Relaxed structures from a DFT study of SiO2 (P41212); α-cristobalite structure, in tension along [100]

They can include metastable forms, forms that only their symmetry keeps from distorting, and reference structures, such as a clean host or a free molecule. Many lattices were held, and may come from another functional.

The crystal (SiO2), relaxed in RPBE with its tensile strain held at 6.88% and its other strains free:
{"group": "P2_12_12_1", "cell": {"a": 5.14, "b": 5.487, "c": 7.123}, "sites": [["O", "4a", 0.0004, 0.5, 0.2501], ["O", "4a", 0.1619, 0.2495, 0.5487], ["Si", "4a", 0.0402, 0.75, 0.1281]]}

The crystal (SiO2), relaxed in RPBE with its tensile strain held at 6.57% and its other strains free:
{"group": "P2_12_12_1", "cell": {"a": 5.139, "b": 5.472, "c": 7.141}, "sites": [["O", "4a", 0.001, 0.9986, 0.2493], ["O", "4a", 0.1617, 0.7493, 0.5485], ["Si", "4a", 0.0403, 0.2493, 0.1278]]}

The crystal (SiO2), relaxed in RPBE with its tensile strain held at 10% and its other strains free:
{"group": "P2_12_12_1", "cell": {"a": 5.162, "b": 5.648, "c": 6.964}, "sites": [["O", "4a", 0.0013, 0.9998, 0.2501], ["O", "4a", 0.166, 0.7487, 0.5489], ["Si", "4a", 0.0375, 0.2499, 0.1304]]}

The crystal (SiO2), relaxed in RPBE with its tensile strain held at 12.5% and its other strains free:
{"group": "P2_12_12_1", "cell": {"a": 5.173, "b": 5.776, "c": 6.825}, "sites": [["O", "4a", 0.0011, 0.0009, 0.2508], ["O", "4a", 0.1672, 0.7488, 0.5503], ["Si", "4a", 0.0363, 0.2504, 0.1324]]}

The crystal (SiO2), relaxed in RPBE with its tensile strain held at 15% and its other strains free:
{"group": "P2_12_12_1", "cell": {"a": 5.185, "b": 5.904, "c": 6.688}, "sites": [["O", "4a", 0.0009, 0.0007, 0.2506], ["O", "4a", 0.1687, 0.749, 0.5516], ["Si", "4a", 0.035, 0.2503, 0.1344]]}

The crystal (SiO2), relaxed in RPBE with its tensile strain held at 17.5% and its other strains free:
{"group": "P2_12_12_1", "cell": {"a": 5.204, "b": 6.033, "c": 6.554}, "sites": [["O", "4a", 0.0002, 0.5016, 0.249], ["O", "4a", 0.1711, 0.7497, 0.5525], ["Si", "4a", 0.0334, 0.2509, 0.1363]]}

The crystal (SiO2), relaxed in RPBE with its tensile strain held at 20% and its other strains free:
{"group": "P2_12_12_1", "cell": {"a": 5.225, "b": 6.161, "c": 6.423}, "sites": [["O", "4a", 0.0009, 0.0011, 0.2495], ["O", "4a", 0.1738, 0.2505, 0.5532], ["Si", "4a", 0.0317, 0.7506, 0.1382]]}

The crystal (SiO2), relaxed in RPBE with its tensile strain held at 22.5% and its other strains free:
{"group": "P2_12_12_1", "cell": {"a": 5.247, "b": 6.289, "c": 6.301}, "sites": [["O", "4a", 0.0008, 0.0007, 0.2498], ["O", "4a", 0.1772, 0.2507, 0.5535], ["Si", "4a", 0.0296, 0.7504, 0.14]]}

The crystal (SiO2), relaxed in RPBE with its tensile strain held at 25% and its other strains free:
{"group": "P2_12_12_1", "cell": {"a": 5.269, "b": 6.179, "c": 6.418}, "sites": [["O", "4a", 0.0701, 0.8039, 0.0002], ["O", "4a", 0.2495, 0.4996, 0.751], ["Si", "4a", 0.222, 0.3917, 0.5004]]}

The crystal (SiO2), relaxed in RPBE with its tensile strain held at 27.5% and its other strains free:
{"group": "P2_12_12_1", "cell": {"a": 5.286, "b": 6.051, "c": 6.546}, "sites": [["O", "4a", 0.0693, 0.8051, 0.9995], ["O", "4a", 0.2499, 0.4998, 0.7508], ["Si", "4a", 0.2225, 0.3933, 0.5004]]}

The crystal (SiO2), relaxed in RPBE with its tensile strain held at 30% and its other strains free:
{"group": "P2_12_12_1", "cell": {"a": 5.314, "b": 5.944, "c": 6.675}, "sites": [["O", "4a", 0.0652, 0.8049, 0.999], ["O", "4a", 0.2498, 0.5006, 0.2512], ["Si", "4a", 0.2247, 0.3947, 0.5006]]}

The crystal (SiO2), relaxed in RPBE with its tensile strain held at 32.5% and its other strains free, with forces of up to 0.12 eV/Å left:
{"group": "P2_12_12_1", "cell": {"a": 5.342, "b": 5.848, "c": 6.803}, "sites": [["O", "4a", 0.0604, 0.8042, 0.999], ["O", "4a", 0.2498, 0.5004, 0.2506], ["Si", "4a", 0.2272, 0.3961, 0.5002]]}

The crystal (SiO2), relaxed in RPBE with its tensile strain held at 35% and its other strains free:
{"group": "P2_12_12_1", "cell": {"a": 5.359, "b": 5.735, "c": 6.931}, "sites": [["O", "4a", 0.0596, 0.8053, 0.9995], ["O", "4a", 0.2498, 0.5004, 0.2506], ["Si", "4a", 0.2277, 0.3976, 0.5002]]}

The crystal (SiO2), relaxed in RPBE with its tensile strain held at 37.5% and its other strains free:
{"group": "P2_12_12_1", "cell": {"a": 5.378, "b": 5.638, "c": 7.06}, "sites": [["O", "4a", 0.0584, 0.8059, 0.9997], ["O", "4a", 0.2495, 0.4996, 0.2491], ["Si", "4a", 0.2282, 0.3988, 0.4991]]}

The crystal (SiO2), relaxed in RPBE with its tensile strain held at 40% and its other strains free:
{"group": "P2_12_12_1", "cell": {"a": 5.4, "b": 5.577, "c": 7.188}, "sites": [["O", "4a", 0.0553, 0.8048, 0.9998], ["O", "4a", 0.2498, 0.5008, 0.2505], ["Si", "4a", 0.2297, 0.3996, 0.4991]]}

The crystal (SiO2), relaxed in RPBE with its tensile strain held at 38.75% and its other strains free:
{"group": "P2_12_12_1", "cell": {"a": 5.387, "b": 5.616, "c": 7.124}, "sites": [["O", "4a", 0.0568, 0.8052, 0.9997], ["O", "4a", 0.2499, 0.4992, 0.7505], ["Si", "4a", 0.2291, 0.3991, 0.4996]]}

The crystal (SiO2), relaxed in RPBE with its tensile strain held at 39.38% and its other strains free:
{"group": "P2_12_12_1", "cell": {"a": 5.394, "b": 5.61, "c": 7.156}, "sites": [["O", "4a", 0.0558, 0.8049, 0.0005], ["O", "4a", 0.2499, 0.4992, 0.7502], ["Si", "4a", 0.2296, 0.3991, 0.4987]]}

The crystal (SiO2), relaxed in RPBE with its tensile strain held at 38.12% and its other strains free:
{"group": "P2_12_12_1", "cell": {"a": 5.382, "b": 5.636, "c": 7.091}, "sites": [["O", "4a", 0.0574, 0.8053, 0.9997], ["O", "4a", 0.25, 0.5005, 0.2503], ["Si", "4a", 0.2288, 0.3988, 0.4996]]}

The crystal (SiO2), relaxed in RPBE with its tensile strain held at 37.5% and its other strains free:
{"group": "P2_12_12_1", "cell": {"a": 5.22, "b": 6.043, "c": 7.06}, "sites": [["O", "4a", 0.0798, 0.8121, 0.0029], ["O", "4a", 0.2481, 0.4965, 0.7568], ["Si", "4a", 0.2158, 0.3844, 0.4588]]}

The crystal (SiO2), relaxed in RPBE with its tensile strain held at 36.25% and its other strains free:
{"group": "P2_12_12_1", "cell": {"a": 5.368, "b": 5.687, "c": 6.995}, "sites": [["O", "4a", 0.0593, 0.8057, 0.9997], ["O", "4a", 0.2496, 0.4998, 0.2496], ["Si", "4a", 0.2278, 0.3982, 0.4995]]}

The crystal (SiO2), relaxed in RPBE with its tensile strain held at 36.88% and its other strains free:
{"group": "P2_12_12_1", "cell": {"a": 5.372, "b": 5.676, "c": 7.028}, "sites": [["O", "4a", 0.0589, 0.8056, 0.9998], ["O", "4a", 0.2498, 0.4994, 0.2497], ["Si", "4a", 0.228, 0.3982, 0.4996]]}

The crystal (SiO2), relaxed in RPBE with its tensile strain held at 36.25% and its other strains free:
{"group": "P2_12_12_1", "cell": {"a": 5.257, "b": 5.988, "c": 6.995}, "sites": [["O", "4a", 0.0735, 0.8096, 0.0024], ["O", "4a", 0.2478, 0.4965, 0.7557], ["Si", "4a", 0.2198, 0.3878, 0.4657]]}

The crystal (SiO2), relaxed in RPBE with its tensile strain held at 35.62% and its other strains free:
{"group": "P2_12_12_1", "cell": {"a": 5.363, "b": 5.713, "c": 6.963}, "sites": [["O", "4a", 0.0597, 0.8056, 0.9996], ["O", "4a", 0.2496, 0.4999, 0.2498], ["Si", "4a", 0.2276, 0.3979, 0.4996]]}

The crystal (SiO2), relaxed in RPBE with its tensile strain held at 35.62% and its other strains free:
{"group": "P2_12_12_1", "cell": {"a": 5.277, "b": 5.959, "c": 6.963}, "sites": [["O", "4a", 0.0705, 0.808, 0.0022], ["O", "4a", 0.2484, 0.4971, 0.7548], ["Si", "4a", 0.2213, 0.3894, 0.469]]}

The crystal (SiO2), relaxed in RPBE with its tensile strain held at 35% and its other strains free:
{"group": "P2_12_12_1", "cell": {"a": 5.295, "b": 5.929, "c": 6.931}, "sites": [["O", "4a", 0.0678, 0.8067, 0.0016], ["O", "4a", 0.2485, 0.4976, 0.7539], ["Si", "4a", 0.2228, 0.3911, 0.4732]]}

The crystal (SiO2), relaxed in RPBE with its tensile strain held at 34.38% and its other strains free:
{"group": "P2_12_12_1", "cell": {"a": 5.352, "b": 5.777, "c": 6.899}, "sites": [["O", "4a", 0.0604, 0.805, 0.9998], ["O", "4a", 0.2499, 0.5001, 0.25], ["Si", "4a", 0.2274, 0.3969, 0.4999]]}

The crystal (SiO2), relaxed in RPBE with its tensile strain held at 34.38% and its other strains free:
{"group": "P2_12_12_1", "cell": {"a": 5.312, "b": 5.885, "c": 6.899}, "sites": [["O", "4a", 0.0655, 0.8062, 0.0007], ["O", "4a", 0.2499, 0.4983, 0.7527], ["Si", "4a", 0.2241, 0.3931, 0.4786]]}

The crystal (SiO2), relaxed in RPBE with its tensile strain held at 33.75% and its other strains free:
{"group": "P2_12_12_1", "cell": {"a": 5.344, "b": 5.804, "c": 6.867}, "sites": [["O", "4a", 0.0615, 0.8051, 0.0003], ["O", "4a", 0.2493, 0.4993, 0.7509], ["Si", "4a", 0.2268, 0.3965, 0.495]]}
